1. TiTaPdAl3 [Amm2]: LDA mean atomic volume 15.0 Å³ per atom